First-principles data

## Ca3AsCl3 (Pm-3m)
r2SCAN+rVV10 results
formation energy: -2.36 eV atom⁻¹

## CuKF4 (C2/m)
hybrid DFT (HSE06) results
formation energy: -2.03 eV atom⁻¹

## MgLuBC2 (I-4m2)
DFT (r2SCAN) results
formation energy: -0.21 eV atom⁻¹

## BeTa3B8 (Fmm2)
DFT (r2SCAN) results
formation energy: -0.51 eV atom⁻¹

## VO (C2/m)
hybrid DFT (HSE06) results
formation energy: -2.46 eV atom⁻¹
experiment: VO (face-centred cubic, Fm-3m): formation enthalpy -431.8 kJ/mol (298 K)

## VNbLaSrO6 (Pc)
DFT (r2SCAN) results
formation energy: -3.21 eV atom⁻¹

## CaCO3 (P212121)
DFT-PBE results
formation energy: -2.26 eV atom⁻¹
experiment: CaCO3 (trigonal, R-3c): formation enthalpy -1207 kJ/mol, or -2.502 eV/atom

## Eu6PbSnO2 (P4/mmm)
DFT (r2SCAN) results
formation energy: -1.72 eV atom⁻¹

## CoPt5P (P4/mmm)
DFT (r2SCAN) results
formation energy: -0.19 eV atom⁻¹

## SnNiZr (P63/mmc)
DFT (r2SCAN) results
formation energy: -0.49 eV atom⁻¹

## PbIBr (Pnma)
DFT (r2SCAN) results
formation energy: -0.89 eV atom⁻¹

## Ba2GdTaO6 (Fm-3m)
DFT (r2SCAN) results
formation energy: -3.42 eV atom⁻¹

## Pt3MnO4 (Cmmm)
r2SCAN+U results
formation energy: -0.87 eV atom⁻¹

## Ba2CaMoO6 (C2/m)
r2SCAN+U results
formation energy: -2.92 eV atom⁻¹

## TiSi2C3 (R3m)
DFT-PBE results
formation energy: -0.09 eV atom⁻¹

## CrFe3O6 (C2/m)
r2SCAN+U results
formation energy: -1.82 eV atom⁻¹